First-principles data

compound	symmetry	case	theory	remark	defect formation energy [eV]
Au2Sn2Zn3	#194	neutral O interstitial, 42-atom cell, from the pure elements	DFT (PBEsol)	-	-1.55
Mn7O12Y	#204	neutral vacancy on the Mn sublattice (4-fold site), 40-atom cell, from the pure elements	BEEF-vdW	not the ground state; doubtful: it includes the strain energy of another functional's geometry	2.23
HgTe2Zn	#1	neutral vacancy on the Te sublattice (site 5 of 6), 24-atom cell, from the pure elements	DFT (PBEsol)	-	1.32
BaCaSb	#129	neutral antisite Ba on the Ca sublattice, 24-atom cell, from the pure elements	DFT (PBEsol)	-	0.45
La2Ru3RhGe4	P-4m2	neutral La interstitial, 30-atom cell, from the pure elements	hybrid DFT (HSE06)	doubtful: it includes the strain energy of another functional's geometry	5.09
Ti6CuGa2	P-62m	neutral Ti vacancy (13-fold site), 27-atom cell, from the pure elements	DFT (PBEsol)	-	2.84
CN2Zr6	#162	neutral C self-interstitial, 27-atom cell, from the pure elements	DFT-LDA	doubtful: it includes the strain energy of another functional's geometry	-2.24
FrInTl2	#11	neutral Tl self-interstitial, 32-atom cell, from the pure elements	hybrid DFT (HSE06)	doubtful: it includes the strain energy of another functional's geometry	1.50
AlCTa2	#160	neutral vacancy on the C sublattice, 28-atom cell, from the pure elements	r2SCAN+SOC	doubtful: it includes the strain energy of another functional's geometry	2.25
Bi2LaSn	#123	neutral Sn self-interstitial, 32-atom cell, from the pure elements	DFT (r2SCAN)	doubtful: the cell, or its vacuum, may be too small for this result	1.60
Ba3Sn2Zn2	#12	neutral vacancy on the Sn sublattice, 28-atom cell, from the pure elements	DFT (PBEsol)	-	1.65
Ge4IrNi3Y2	#115	neutral vacancy on the Ni sublattice (4-fold site), 30-atom cell, from the pure elements	hybrid DFT (HSE06)	doubtful: it includes the strain energy of another functional's geometry	1.54
MgZr3N	Pmmm	neutral Zr vacancy (site 2 of 2), 30-atom cell, from the pure elements	hybrid DFT (HSE06)	doubtful: it includes the strain energy of another functional's geometry	2.91
AlIn3P2Sb2	#42	neutral Al self-interstitial, 32-atom cell, from the pure elements	hybrid DFT (HSE06)	doubtful: it includes the strain energy of another functional's geometry	2.39
BeCd2Te8Zn5	#160	neutral vacancy on the Zn sublattice (site 3 of 5), 48-atom cell, from the pure elements	DFT (PBEsol)	-	2.09
Ir3MoTi4	#139	neutral vacancy on the Ti sublattice, 32-atom cell, from the pure elements	r2SCAN+SOC	doubtful: it includes the strain energy of another functional's geometry	3.13